| Compound | Space group | Theory | Volume [Å³ per atom] |
|---|---|---|---|
| ordered In₀.₄Al₀.₆As₀.₈Sb₀.₂ | Cm, no. 8 | PET-OMAD-S (machine-learned potential) | 26.1 |